DFT results

monoclinic CrTe2 (C2/m) by rev-vdW-DF2 -> density of states within about 0.4 eV of the Fermi level 0.554 states/eV per atom, spin polarisation near the Fermi level 49.45 %, largest spin moment on one atom 2.669 μB
monoclinic Lu6Se5 (C2/m), keeping the Sc6Se5 lattice by PBEsol -> density of states within about 0.4 eV of the Fermi level 0.477 states/eV per atom, shear modulus (Hill average) 44.74 GPa, Young's modulus (Hill average) 119.2 GPa, Poisson's ratio (Hill average) 0.333, longitudinal speed of sound in a polycrystal 4.105 km/s, transverse speed of sound in a polycrystal 2.055 km/s
orthorhombic TiIrSi (Pnma), at 10 gigapascals by PBEsol -> density of states within about 0.4 eV of the Fermi level 0.618 states/eV per atom
trigonal Sn4Si7C (P3m1) by PBEsol -> density of states within about 0.4 eV of the Fermi level 0.175 states/eV per atom
W2VSnS8 (Imm2) by r2SCAN -> density of states within about 0.4 eV of the Fermi level 0.212 states/eV per atom, spin polarisation near the Fermi level 31.46 %, largest spin moment on one atom 1.288 μB
monoclinic Hf5Ti3Cr6 (Pm) by HSE06 -> density of states within about 0.4 eV of the Fermi level 0.770 states/eV per atom
tetragonal Hf8NiGe3 (P422), shear strain of +4.5% between the [100] and [001] directions by r2SCAN -> density of states within about 0.4 eV of the Fermi level 0.735 states/eV per atom, energy relative to the unstrained cell 9.755 meV/atom, shear stress 3.782 GPa
γ-brass Au9In4 by WC -> density of states within about 0.4 eV of the Fermi level 0.219 states/eV per atom
trigonal W2Ta2S5Te3 (P3m1) by rev-vdW-DF2 -> density of states within about 0.4 eV of the Fermi level 0.498 states/eV per atom
orthorhombic Fe5Ni4Si3 (Imm2) by PBEsol -> density of states within about 0.4 eV of the Fermi level 0.872 states/eV per atom, spin polarisation near the Fermi level -44.99 %, largest spin moment on one atom 2.581 μB
CoNi3Cu2 (P-3m1) by MVS -> density of states within about 0.4 eV of the Fermi level 1.007 states/eV per atom, spin polarisation near the Fermi level -70.99 %, largest spin moment on one atom 2.008 μB
hexagonal Zr5Sb4 (P63/mcm), -1% (11-20) biaxial strain by r2SCAN -> density of states within about 0.4 eV of the Fermi level 0.557 states/eV per atom, energy relative to the unstrained cell 2.742 meV/atom, mean in-plane stress, positive in tension -1.983 GPa
tetragonal Ca2LaIn9 (I4/mmm), ordered, space group I4/mmm, 56% unlike pairs by r²SCAN+SOC -> density of states within about 0.4 eV of the Fermi level 0.477 states/eV per atom
tetragonal V3FeCo4 (I4/mmm), at 5 gigapascals by r2SCAN (remark: doubtful) -> density of states within about 0.4 eV of the Fermi level 0.911 states/eV per atom, largest spin moment on one atom 2.320 μB
NbCu2CoAl2 (Pmma), -2% uniaxial strain along [010] by TM -> density of states within about 0.4 eV of the Fermi level 0.555 states/eV per atom
BaMgAgGa2 (F222) by r2SCAN -> density of states within about 0.4 eV of the Fermi level 0.510 states/eV per atom
orthorhombic Ag3ZrSe4 (Pmm2) by PBEsol -> density of states within about 0.4 eV of the Fermi level 0.414 states/eV per atom, energy relative to the Fmm2 order 16.54 meV/atom
orthorhombic CrAl2 (Pnma), NM calculation by r2SCAN -> density of states within about 0.4 eV of the Fermi level 0.654 states/eV per atom, energy relative to the ferromagnetic start 342.0 meV per Cr atom
SrFeN2 (Cmce), +1.5% biaxial strain in the (100) plane by vdW-DF-cx -> density of states within about 0.4 eV of the Fermi level 0.619 states/eV per atom
tetragonal Pt2Ni9Ge (I4/mmm), ordered, space group I4/mmm, 56% unlike pairs by PBEsol -> density of states within about 0.4 eV of the Fermi level 1.401 states/eV per atom, spin polarisation near the Fermi level -32.48 %, largest spin moment on one atom 0.528 μB, energy relative to the P4/mmm order -0.128 meV/atom
monoclinic La8Sb3As2S3 (C2/m), uniaxially strained by -1% along [001] by HSEsol+SOC -> density of states within about 0.4 eV of the Fermi level 0.303 states/eV per atom
rhombohedral Zr7C3N4 (R-3m), uniaxially strained by -1% along [11-20] by PBEsol -> density of states within about 0.4 eV of the Fermi level 0.267 states/eV per atom, energy relative to the unstrained cell 1.687 meV/atom, uniaxial stress, positive in tension -4.261 GPa
TaNb5P6 (Amm2), -2% biaxial strain in the (100) plane by LDA -> density of states within about 0.4 eV of the Fermi level 0.306 states/eV per atom, energy relative to the unstrained cell 11.94 meV/atom, mean in-plane stress, positive in tension -6.404 GPa
MnRu4Sn3 (I4/mmm) by PBEsol -> density of states within about 0.4 eV of the Fermi level 0.502 states/eV per atom, shear modulus (Hill average) 91.57 GPa, Young's modulus (Hill average) 239.2 GPa, highest zone-centre vibration of the computed cell 243.3 cm⁻¹, largest spin moment on one atom 3.417 μB, Poisson's ratio (Hill average) 0.306
orthorhombic NbWC2 (Pmm2) by WC -> density of states within about 0.4 eV of the Fermi level 0.529 states/eV per atom
tetragonal HfCo4Ge6 (I-42m) by LDA -> density of states within about 0.4 eV of the Fermi level 0.519 states/eV per atom
monoclinic MnFe4Pt2Ni (P2/m), P2/m-ordered by r2SCAN -> density of states within about 0.4 eV of the Fermi level 0.621 states/eV per atom, spin polarisation near the Fermi level -53.80 %, largest spin moment on one atom 3.823 μB, energy relative to the Pmmm order 7.057 meV/atom
monoclinic Ti2SnPtS8 (P2/m), +0.5% (001) biaxial strain by rev-vdW-DF2 -> density of states within about 0.4 eV of the Fermi level 0.247 states/eV per atom, energy relative to the unstrained cell 0.342 meV/atom, mean in-plane stress, positive in tension 0.692 GPa
Hf3ZrS4Se4 (P-3m1), on the lattice of Hf3TiS4Se4 by rev-vdW-DF2 -> density of states within about 0.4 eV of the Fermi level 0.141 states/eV per atom
tetragonal PuPd2Si2 (I4/mmm), +1.6% (110) biaxial strain by r2SCAN -> density of states within about 0.4 eV of the Fermi level 0.928 states/eV per atom, largest spin moment on one atom 5.026 μB
hexagonal Ta2IrAl3 (P63/mmc), at 8 gigapascals by HSE06 -> density of states within about 0.4 eV of the Fermi level 0.377 states/eV per atom
monoclinic CrInTe4 (P2/m) by r2SCAN -> density of states within about 0.4 eV of the Fermi level 0.434 states/eV per atom, largest spin moment on one atom 3.008 μB